Calculated properties

scalar-relativistic r2SCAN predicts that an isolated F⁰–Se⁰ atom pair (lowest-energy state found, ratio of the interatomic potential to the unscreened nuclear repulsion) (remark: not checked against measurements) has a screening function Φ(R = 0.45 Å) of 0.0865, a screening function Φ(R = 0.5 Å) of 0.0708, a screening function Φ(R = 0.6 Å) of 0.0491, a screening function Φ(R = 0.7 Å) of 0.0343, a screening function Φ(R = 0.8 Å) of 0.0228 and a screening function Φ(R = 0.9 Å) of 0.0145.
scalar-relativistic r2SCAN predicts that an isolated Na⁰–P⁰ atom pair (lowest-energy state found, ratio of the interatomic potential to the unscreened nuclear repulsion) (remark: not checked against measurements) has a screening function Φ(R = 0.1 Å) of 0.513, a screening function Φ(R = 0.125 Å) of 0.451, a screening function Φ(R = 0.15 Å) of 0.399, a screening function Φ(R = 0.2 Å) of 0.315, a screening function Φ(R = 0.25 Å) of 0.248 and a screening function Φ(R = 0.3 Å) of 0.198.
scalar-relativistic r2SCAN gives an isolated pair of neutral Nb and Ta atoms (lowest electronic state found, the interaction energy over the bare nuclei's repulsion) (remark: not checked against measurements; lacks spin-orbit coupling, which matters here) a screening function Φ(R = 1.1 Å) of 0.00323, a screening function Φ(R = 1.2 Å) of 0.00211, a screening function Φ(R = 1.3 Å) of 0.00134, a screening function Φ(R = 1.4 Å) of 0.000804, a screening function Φ(R = 1.5 Å) of 0.000444 and a screening function Φ(R = 1.6 Å) of 0.000204.
scalar-relativistic r2SCAN predicts that an isolated S⁰–Au⁰ atom pair (lowest-energy state found, ratio of the interatomic potential to the unscreened nuclear repulsion) (remark: not checked against measurements) has a screening function Φ(R = 1.3 Å) of 0.00222, a screening function Φ(R = 1.4 Å) of 0.00141, a screening function Φ(R = 1.5 Å) of 0.000824, a screening function Φ(R = 1.6 Å) of 0.000407, a screening function Φ(R = 1.8 Å) of -8.28e-05 and a screening function Φ(R = 2 Å) of -0.000293.
scalar-relativistic r2SCAN predicts that an isolated Fe⁰–Ni⁰ atom pair (lowest-energy state found, ratio of the interatomic potential to the unscreened nuclear repulsion) (remark: not checked against measurements) has a screening function Φ(R = 0.6 Å) of 0.0339, a screening function Φ(R = 0.7 Å) of 0.0218, a screening function Φ(R = 0.8 Å) of 0.0144, a screening function Φ(R = 0.9 Å) of 0.00955, a screening function Φ(R = 1 Å) of 0.00628 and a screening function Φ(R = 1.1 Å) of 0.00407.
scalar-relativistic r2SCAN predicts that an isolated pair of neutral Mg and W atoms (lowest electronic state found, the interaction energy over the bare nuclei's repulsion) (remark: not checked against measurements; lacks spin-orbit coupling, which matters here) has a screening function Φ(R = 2.6 Å) of -0.000145.
scalar-relativistic r2SCAN gives an isolated Y⁰–Ru⁰ atom pair (lowest-energy state found, ratio of the interatomic potential to the unscreened nuclear repulsion) (remark: not checked against measurements) a screening function Φ(R = 1.3 Å) of 0.00194, a screening function Φ(R = 1.4 Å) of 0.00113, a screening function Φ(R = 1.5 Å) of 0.000572, a screening function Φ(R = 1.6 Å) of 0.000199, a screening function Φ(R = 1.8 Å) of -0.000187 and a screening function Φ(R = 2 Å) of -0.000310.
scalar-relativistic r2SCAN gives an isolated pair of neutral Cd and W atoms (lowest electronic state found, the interaction energy over the bare nuclei's repulsion) (remark: not checked against measurements; lacks spin-orbit coupling, which matters here) a screening function Φ(R = 1.1 Å) of 0.00361, a screening function Φ(R = 1.2 Å) of 0.00257, a screening function Φ(R = 1.3 Å) of 0.00184, a screening function Φ(R = 1.4 Å) of 0.00133, a screening function Φ(R = 1.5 Å) of 0.000962 and a screening function Φ(R = 1.6 Å) of 0.000693.
scalar-relativistic r2SCAN predicts that an isolated Ga⁰–Ta⁰ atom pair (lowest-energy state found, ratio of the interatomic potential to the unscreened nuclear repulsion) (remark: not checked against measurements; lacks spin-orbit coupling, which matters here) has a screening function Φ(R = 1 Å) of 0.00513, a screening function Φ(R = 1.1 Å) of 0.00356, a screening function Φ(R = 1.2 Å) of 0.00247, a screening function Φ(R = 1.3 Å) of 0.00172, a screening function Φ(R = 1.4 Å) of 0.00118 and a screening function Φ(R = 1.5 Å) of 0.000804.
scalar-relativistic r2SCAN predicts that an isolated Sb⁰–I⁰ atom pair (lowest-energy state found, ratio of the interatomic potential to the unscreened nuclear repulsion) (remark: not checked against measurements) has a screening function Φ(R = 2.4 Å) of -0.000114.
scalar-relativistic r2SCAN predicts that an isolated pair of neutral F and As atoms (lowest electronic state found, the interaction energy over the bare nuclei's repulsion) (remark: not checked against measurements) has a screening function Φ(R = 0.45 Å) of 0.0860, a screening function Φ(R = 0.5 Å) of 0.0701, a screening function Φ(R = 0.6 Å) of 0.0482, a screening function Φ(R = 0.7 Å) of 0.0339, a screening function Φ(R = 0.8 Å) of 0.0228 and a screening function Φ(R = 0.9 Å) of 0.0146.
scalar-relativistic r2SCAN gives an isolated Na⁰–Cu⁰ atom pair (lowest-energy state found, ratio of the interatomic potential to the unscreened nuclear repulsion) (remark: not checked against measurements) a screening function Φ(R = 0.45 Å) of 0.0837, a screening function Φ(R = 0.5 Å) of 0.0681, a screening function Φ(R = 0.6 Å) of 0.0467, a screening function Φ(R = 0.7 Å) of 0.0331, a screening function Φ(R = 0.8 Å) of 0.0234 and a screening function Φ(R = 0.9 Å) of 0.0159.
scalar-relativistic r2SCAN gives an isolated S⁰–Xe⁰ atom pair (lowest-energy state found, ratio of the interatomic potential to the unscreened nuclear repulsion) (remark: not checked against measurements) a screening function Φ(R = 0.25 Å) of 0.181, a screening function Φ(R = 0.3 Å) of 0.145, a screening function Φ(R = 0.35 Å) of 0.114, a screening function Φ(R = 0.4 Å) of 0.0917, a screening function Φ(R = 0.45 Å) of 0.0751 and a screening function Φ(R = 0.5 Å) of 0.0627.
scalar-relativistic r2SCAN gives an isolated V⁰–Cr⁰ atom pair (lowest-energy state found, ratio of the interatomic potential to the unscreened nuclear repulsion) (remark: not checked against measurements) a screening function Φ(R = 0.5 Å) of 0.0647, a screening function Φ(R = 0.6 Å) of 0.0397 and a screening function Φ(R = 0.7 Å) of 0.0244.
scalar-relativistic r2SCAN predicts that an isolated pair of neutral Ca and Co atoms (lowest electronic state found, the interaction energy over the bare nuclei's repulsion) (remark: not checked against measurements; r2SCAN's free Co atom has a configuration that isn't the lowest in CCSD(T)) has a screening function Φ(R = 1.4 Å) of 0.000979, a screening function Φ(R = 1.5 Å) of 0.000490, a screening function Φ(R = 1.6 Å) of 0.000221, a screening function Φ(R = 1.8 Å) of -9.83e-05 and a screening function Φ(R = 2 Å) of -0.000259.
scalar-relativistic r2SCAN gives an isolated Xe⁰–Cs⁰ atom pair (lowest-energy state found, ratio of the interatomic potential to the unscreened nuclear repulsion) (remark: not checked against measurements) a screening function Φ(R = 1.4 Å) of 0.00312, a screening function Φ(R = 1.5 Å) of 0.00249, a screening function Φ(R = 1.6 Å) of 0.00200, a screening function Φ(R = 1.8 Å) of 0.00127, a screening function Φ(R = 2 Å) of 0.000793 and a screening function Φ(R = 2.2 Å) of 0.000491.
scalar-relativistic r2SCAN predicts that an isolated Sr⁰–Xe⁰ atom pair (lowest-energy state found, ratio of the interatomic potential to the unscreened nuclear repulsion) (remark: not checked against measurements) has a screening function Φ(R = 1.4 Å) of 0.00336, a screening function Φ(R = 1.5 Å) of 0.00265, a screening function Φ(R = 1.6 Å) of 0.00208, a screening function Φ(R = 1.8 Å) of 0.00125, a screening function Φ(R = 2 Å) of 0.000751 and a screening function Φ(R = 2.2 Å) of 0.000447.
scalar-relativistic r2SCAN predicts that an isolated H⁰–Rh⁰ atom pair (lowest-energy state found, ratio of the interatomic potential to the unscreened nuclear repulsion) (remark: not checked against measurements) has a screening function Φ(R = 1.2 Å) of -0.00253 and a screening function Φ(R = 1.3 Å) of -0.00473.
scalar-relativistic r2SCAN predicts that a homonuclear pair of neutral xenon atoms in isolation (lowest-energy state found, ratio of the interatomic potential to the unscreened nuclear repulsion) (remark: this method missed its lab check on noble gases' repulsion below 80 eV) has a screening function Φ(R = 0.8 Å) of 0.0157, a screening function Φ(R = 0.9 Å) of 0.0116, a screening function Φ(R = 1 Å) of 0.00855, a screening function Φ(R = 1.1 Å) of 0.00647, a screening function Φ(R = 1.2 Å) of 0.00501 and a screening function Φ(R = 1.3 Å) of 0.00393.
scalar-relativistic r2SCAN predicts that an isolated Be⁰–Se⁰ atom pair (lowest-energy state found, ratio of the interatomic potential to the unscreened nuclear repulsion) (remark: not checked against measurements) has a screening function Φ(R = 0.1 Å) of 0.485, a screening function Φ(R = 0.125 Å) of 0.420, a screening function Φ(R = 0.15 Å) of 0.365, a screening function Φ(R = 0.2 Å) of 0.277, a screening function Φ(R = 0.25 Å) of 0.216 and a screening function Φ(R = 0.3 Å) of 0.175.
scalar-relativistic r2SCAN gives an isolated Fe⁰–Tl⁰ atom pair (lowest-energy state found, ratio of the interatomic potential to the unscreened nuclear repulsion) (remark: not checked against measurements; lacks spin-orbit coupling, which matters here) a screening function Φ(R = 1 Å) of 0.00599, a screening function Φ(R = 1.1 Å) of 0.00427, a screening function Φ(R = 1.2 Å) of 0.00308, a screening function Φ(R = 1.3 Å) of 0.00221, a screening function Φ(R = 1.4 Å) of 0.00156 and a screening function Φ(R = 1.5 Å) of 0.00108.
scalar-relativistic r2SCAN gives an isolated Tc⁰–Tl⁰ atom pair (lowest-energy state found, ratio of the interatomic potential to the unscreened nuclear repulsion) (remark: not checked against measurements; r2SCAN's free Tc atom has a configuration that isn't the lowest in CCSD(T); lacks spin-orbit coupling, which matters here) a screening function Φ(R = 1.1 Å) of 0.00403, a screening function Φ(R = 1.2 Å) of 0.00290, a screening function Φ(R = 1.3 Å) of 0.00209, a screening function Φ(R = 1.4 Å) of 0.00151, a screening function Φ(R = 1.5 Å) of 0.00108 and a screening function Φ(R = 1.6 Å) of 0.000756.
scalar-relativistic r2SCAN gives an isolated pair of neutral Ar and Y atoms (lowest electronic state found, the interaction energy over the bare nuclei's repulsion) (remark: not checked against measurements) a screening function Φ(R = 2 Å) of 0.000742, a screening function Φ(R = 2.2 Å) of 0.000403, a screening function Φ(R = 2.4 Å) of 0.000217, a screening function Φ(R = 2.6 Å) of 0.000122, a screening function Φ(R = 2.8 Å) of 7.33e-05 and a screening function Φ(R = 3 Å) of 4.7e-05.
scalar-relativistic r2SCAN predicts that an isolated pair of neutral N and Sr atoms (lowest electronic state found, the interaction energy over the bare nuclei's repulsion) (remark: not checked against measurements) has a screening function Φ(R = 0.15 Å) of 0.348, a screening function Φ(R = 0.2 Å) of 0.270, a screening function Φ(R = 0.25 Å) of 0.219, a screening function Φ(R = 0.3 Å) of 0.175, a screening function Φ(R = 0.35 Å) of 0.140 and a screening function Φ(R = 0.4 Å) of 0.112.
scalar-relativistic r2SCAN predicts that an isolated Sc⁰–Hg⁰ atom pair (lowest-energy state found, ratio of the interatomic potential to the unscreened nuclear repulsion) (remark: not checked against measurements) has a screening function Φ(R = 1.3 Å) of 0.00266, a screening function Φ(R = 1.4 Å) of 0.00196, a screening function Φ(R = 1.5 Å) of 0.00145, a screening function Φ(R = 1.6 Å) of 0.00107, a screening function Φ(R = 1.8 Å) of 0.000563 and a screening function Φ(R = 2 Å) of 0.000279.
scalar-relativistic r2SCAN predicts that an isolated Se⁰–Sn⁰ atom pair (lowest-energy state found, ratio of the interatomic potential to the unscreened nuclear repulsion) (remark: not checked against measurements) has a screening function Φ(R = 0.3 Å) of 0.125, a screening function Φ(R = 0.35 Å) of 0.0985, a screening function Φ(R = 0.4 Å) of 0.0797, a screening function Φ(R = 0.45 Å) of 0.0631, a screening function Φ(R = 0.5 Å) of 0.0504 and a screening function Φ(R = 0.6 Å) of 0.0340.
scalar-relativistic r2SCAN gives an isolated pair of neutral Mg and Y atoms (lowest electronic state found, the interaction energy over the bare nuclei's repulsion) (remark: not checked against measurements) a screening function Φ(R = 0.2 Å) of 0.263, a screening function Φ(R = 0.25 Å) of 0.204, a screening function Φ(R = 0.3 Å) of 0.160, a screening function Φ(R = 0.35 Å) of 0.128, a screening function Φ(R = 0.4 Å) of 0.104 and a screening function Φ(R = 0.45 Å) of 0.0866.
scalar-relativistic r2SCAN predicts that an isolated Ar⁰–Au⁰ atom pair (lowest-energy state found, ratio of the interatomic potential to the unscreened nuclear repulsion) (remark: not checked against measurements) has a screening function Φ(R = 0.7 Å) of 0.0224, a screening function Φ(R = 0.8 Å) of 0.0153, a screening function Φ(R = 0.9 Å) of 0.0105, a screening function Φ(R = 1 Å) of 0.00737, a screening function Φ(R = 1.1 Å) of 0.00522 and a screening function Φ(R = 1.2 Å) of 0.00372.
scalar-relativistic r2SCAN predicts that an isolated pair of neutral Si and Zr atoms (lowest electronic state found, the interaction energy over the bare nuclei's repulsion) (remark: not checked against measurements; r2SCAN's free Zr atom has a configuration that isn't the lowest in CCSD(T)) has a screening function Φ(R = 0.9 Å) of 0.0186, a screening function Φ(R = 1 Å) of 0.0136, a screening function Φ(R = 1.1 Å) of 0.00973, a screening function Φ(R = 1.2 Å) of 0.00682, a screening function Φ(R = 1.3 Å) of 0.00469 and a screening function Φ(R = 1.4 Å) of 0.00317.
scalar-relativistic r2SCAN predicts that an isolated Al⁰–Sn⁰ atom pair (lowest-energy state found, ratio of the interatomic potential to the unscreened nuclear repulsion) (remark: not checked against measurements) has a screening function Φ(R = 0.6 Å) of 0.0458, a screening function Φ(R = 0.7 Å) of 0.0332, a screening function Φ(R = 0.8 Å) of 0.0237, a screening function Φ(R = 0.9 Å) of 0.0165, a screening function Φ(R = 1 Å) of 0.0115 and a screening function Φ(R = 1.1 Å) of 0.00820.
scalar-relativistic r2SCAN gives an isolated Sr⁰–I⁰ atom pair (lowest-energy state found, ratio of the interatomic potential to the unscreened nuclear repulsion) (remark: not checked against measurements) a screening function Φ(R = 0.35 Å) of 0.0964, a screening function Φ(R = 0.4 Å) of 0.0758, a screening function Φ(R = 0.45 Å) of 0.0607, a screening function Φ(R = 0.5 Å) of 0.0499, a screening function Φ(R = 0.6 Å) of 0.0350 and a screening function Φ(R = 0.7 Å) of 0.0244.
scalar-relativistic r2SCAN predicts that an isolated pair of neutral Na and Ru atoms (lowest electronic state found, the interaction energy over the bare nuclei's repulsion) (remark: not checked against measurements) has a screening function Φ(R = 0.5 Å) of 0.0685, a screening function Φ(R = 0.6 Å) of 0.0453, a screening function Φ(R = 0.7 Å) of 0.0314, a screening function Φ(R = 0.8 Å) of 0.0225, a screening function Φ(R = 0.9 Å) of 0.0164 and a screening function Φ(R = 1 Å) of 0.0119.